## GeNiO6Tl2 (space group #12)
r²SCAN+U results
conduction-band density-of-states effective mass: 0.20 m0
effective density of states for electrons at room temperature: 2.3e+18 per cm³
energy separation to the next conduction band of the same spin: 1.89 eV
hole mass: 3.3 m0
hole density-of-states effective mass: 3.8 m0
VB effective density of states at room temperature: 1.8e+20 per cm³

## HISSr (space group #186)
r²SCAN+rVV10 results
conduction-band density-of-states effective mass: 1.4 m0
effective density of states for electrons at room temperature: 4.4e+19 per cm³
CB1–CB2 separation: 0.84 eV
hole mass: 2.6 m0
hole density-of-states effective mass: 9.2 m0
VB effective density of states at room temperature: 7e+20 per cm³